Calculated properties

Crystal, Symmetry, System, Functional, Remark, Result, experiment
Co4GeSi3, R3, "+2% uniaxial strain along [1-100], other dimensions held", DFT-PBE, -, mean nearest-neighbor separation 2.342 Å; minimum distance from Si to its nearest neighbors 2.329 Å; distance from silicon to the furthest atom in its first coordination sphere 2.840 Å, -
Rb2K4Co2O5, P4_2/mnm, -, DFT-r2SCAN, -, net magnetization 0.00 μB per atom, -
PtSb, P6_3/mmc, at the lattice parameters of PtBi, MACE-MPA-0 (machine-learned potential), -, stiffness matrix element C44 17.13 GPa; Hill-averaged Poisson ratio 0.349; longitudinal sound velocity vl (polycrystalline) 3.140 km/s; vt (polycrystal) 1.511 km/s; Debye temperature from elastic constants 176.2 K, -
dyscrasite (Ag3Sb), Pmm2, -, PET-MAD-S 1.6 (machine-learned potential), -, lowest optical-branch frequency at the BZ center (negative for an imaginary mode) 45.92 cm-1, -
ScGe2SbTe5, P3m1, -, rVV10, -, stiffness matrix element C13 27.13 GPa; stiffness matrix element C33 66.03 GPa; stiffness matrix element C44 25.93 GPa; Hill-averaged Poisson ratio 0.277, -
Co3PO4F3, R3, -, PBE+U, -, formation energy -2.08 eV per atom, -
InGaS3, R-3, -1.5% [0001] uniaxial strain, MACE-MPA-0 (machine-learned potential), -, atomic volume 20.5 Å3/atom, -
ordered Rb0.5K0.5Cl, P4/mmm, -, RPBE, -, theoretical band gap 5.09 eV, -
Y2NBr3, Ibam, under 3 GPa pressure, PBE0@PBE, -, theoretical Eg^dir 5.071 eV, -
FeIr3, Pm-3m, -, DFT-PBE, not the ground state, net magnetization 0.78 μB per atom, -
TiSnSe4, Imma, -, DFT-r2SCAN, -, mean density of states in a window of roughly ±0.4 eV centred on EF 0.257 states/eV per atom, -
Cu3Au-type MnPt3, -, -, DFT-PBEsol, -, bulk modulus B 253 GPa, -
ordered W0.75Mo0.25Se2, Imm2, -1.6% biaxial strain parallel to (010), MACE-MPA-0+D3(BJ) (machine-learned potential), -, elastic strain energy 7.355 meV per atom; avg. in-plane stress (+ = tension) -3.637 GPa, -
SnSi5, C2/m, -, DFT-r2SCAN, -, harmonic mean of the directional hole effective masses 0.192 m0, -
IrNiSi, F-43m, -, PET-OMat-S (machine-learned potential), without LO-TO splitting, highest optical phonon frequency at Γ 253 cm-1, -
W2CrN3, P-6m2, under 4 GPa pressure, CHGNet 0.3.0 (machine-learned potential), -, atomic volume 9.5 Å3/atom, -
Si3Sn, P-4m2, -, HSE06@PBE, -, theoretical Eg^dir 1.040 eV, -
SnCdO2, Cm, "ordered, space group Cm, 100% unlike pairs", DFT-PBE, -, formation energy -1.20 eV per atom, -
WSe2, -, 2D form, HSE06@PBE, -, conduction band minimum below the vacuum level 3.26 eV, -
ordered In0.5Al1.5O3, R3, -, MACE-MPA-0 (machine-learned potential), -, lowest optical-branch frequency at the BZ center (negative for an imaginary mode) 167.8 cm-1, -
HfSiC2, P3m1, -3% biaxial strain in the (0001) plane, DFT-PBE, -, atomic volume 12.6 Å3/atom, -
HfS2, P63mc, -, optB88-vdW, -, bulk modulus B 41 GPa, HfS2 (P-3m1): bulk modulus 31.9 GPa
Sb2S5, C2/m, -, DFT-PBEsol, -, formation energy 0.06 eV per atom, -
TaMoNbWN4, Pmm2, +4.5% shear strain between [100] and [010], revPBE, -, mean density of states in a window of roughly ±0.2 eV centred on EF 0.398 states/eV per atom, -